First-principles data

At the DFT (PBEsol) level, hexagonal BaHSBr (No. 186) (at the lattice parameters of BaHSI) shows a minimum optical phonon frequency ω_min at the Γ point (imaginary modes negative) of 23.80 cm-1, an average ε∞ of 3.135, a zero-frequency electronic refractive index (directional average) of 1.771 and an extraordinary minus ordinary refractive index of -0.102.
At the rVV10 level, monoclinic TiSe2I2 (No. 12) (remark: doubtful) shows a reciprocal of the direction-averaged inverse hole effective mass of 1.309 m0.